DFT results

## silicon vacancy near the interface of HfO2/SiO2 on the (001) surface of Si, d = 3.0 Å into Si, interface 1: upper Si(001)/SiO2
TASK results
remark: one site in one model; shallow levels aren't counted; a nearby site is lower; a lower state of another sort isn't counted
stable charge state q for EF = EV (Si): 0.00 e
q at EF = E_CBM of Si: -2 e

## vacant Si site near the boundary between Si3N4 and a Si(001) substrate, 5.4 Å into the Si from interface 1, Si coordination 4
HSE06 hybrid DFT results
remark: one site in one model; shallow levels aren't counted
stable charge state q for EF = EV (Si): 0.00 e
q at EF = E_CBM of Si: -2 e

## N on the Si site near the interface of SiO2 on Si(001), 8.9 Å into the Si from interface 1, Si coordination 4
r2SCAN meta-GGA results
remark: one site in one model; shallow levels aren't counted
stable charge state q for EF = EV (Si): 1 e
q at EF = E_CBM of Si: -1 e

## near-interface O vacancy in Si2N2O/Si(001), distance to interface 1 = 0.3 Å, in a-Si2N2O, Si coordination number 2
HSE06 hybrid DFT results
remark: one site in one model; shallow levels aren't counted; includes a wider rearrangement of the stack
stable charge state q for EF = EV (Si): 2 e
q at EF = E_CBM of Si: 0.00 e